DFT results

According to transition-state theory on rev-vdW-DF2//r2SCAN+rVV10, the reaction H* + H* → H2(g) (recombinative desorption; both atoms leave one Si atom) with both atoms from the first of two neighbouring top atoms that aren't dimerised (SiH-H and GeH-H) on H-covered Si(001)-2×1 (2.36 nm² cell) (remark: r2SCAN+rVV10 missed its lab check on barriers) has a common logarithm of the reaction rate constant over the barrier (s⁻¹) at T = 400 °C of 0.2, a common logarithm of the reaction rate constant over the barrier (s⁻¹) at T = 600 °C of 3.3, a common logarithm of the reaction rate constant over the barrier (s⁻¹) at T = 800 °C of 5.2 and a common logarithm of the reaction rate constant over the barrier (s⁻¹) at T = 1000 °C of 6.6.